Y3GeN3O2 (space group Fmm2, orthorhombic), +0.75% equibiaxial strain in (001) by r²SCAN → longest distance from Y to its first shell of neighbours 2.795 Å, strain normal to the (001) plane -0.466 %
yttrium niobate (YNbO4) (space group P2_1/c, monoclinic), +2.4% equibiaxial strain in (001) by r²SCAN → longest distance from Y to its first shell of neighbours 2.367 Å, strain normal to the (001) plane -1.880 %